DFT results

| crystal | space group | case | theory | result |
|---|---|---|---|---|
| diamond (C) | - | substitutional Rh dopant, charge 0, spin 1/2, about C3v symmetry, nucleus: C with 4 C at 1.48 to 1.55 Å, 4.34 Å from the atom with the most spin, mean of 3 alike | DD-PBE0 on HSE06 geometries | ¹³C isotropic hyperfine parameter a_iso 11.0 MHz; b(¹³C) (where A∥ = a + 2b) 1.57 MHz; integrated spin magnetization in the atom's Voronoi volume 0.017 electrons |
| 3C-SiC | F-43m | B on C's site next to B on Si's site, 3C polytype, charge -1, spin 1/2, about C3v symmetry, nucleus: C with 1 B at 1.70 Å and 3 Si at 1.89 to 1.90 Å, 2.93 Å from the atom with the most spin, mean of 3 alike | HSE06 | ¹³C isotropic hyperfine parameter a_iso 13.4 MHz; b(¹³C) (where A∥ = a + 2b) 4.74 MHz; integrated spin magnetization in the atom's Voronoi volume 0.044 electrons; local s-channel spin population (PAW-sphere projection) 0.003 electrons; net p-electron spin within the atom's projector augmented-wave sphere 0.022 electrons |